DFT-r2SCAN predicts that Ga$_{2}$MgSiN$_{4}$ in #121 (at 300 K) has an a-axis lattice thermal conductivity of a single 100 nm grain of 29 W/mK, a b-axis lattice thermal conductivity of a single 100 nm grain of 29 W/mK and a lattice thermal conductivity along the c axis within a single 100 nm grain of 23 W/mK.
r²SCAN with spin–orbit coupling predicts that holes in normal spinel Mg2SnO4 in Fd-3m has a Seebeck coefficient (1e+18 cm⁻³ doping, 900 K) of 869 uV/K, a Seebeck coefficient (1e+19 cm⁻³ doping, 900 K) of 671 uV/K, a Seebeck coefficient (1e+20 cm⁻³ doping, 900 K) of 473 uV/K and a Seebeck coefficient (1e+21 cm⁻³ doping, 900 K) of 276 uV/K.
HSE06 with spin–orbit coupling gives tetragonal silver(I,III) oxide an intrinsic carrier conc. (T = 600 K) of 6.3e+16 cm⁻³ and an intrinsic carrier conc. (T = 900 K) of 2.1e+18 cm⁻³.
r²SCAN+U gives V$_{3}$K$_{3}$O$_{8}$ in #164 a minimum vanadium–oxygen bond distance d$_{min}$ of 1.65 Å and a minimum potassium–oxygen bond distance d$_{min}$ of 2.57 Å.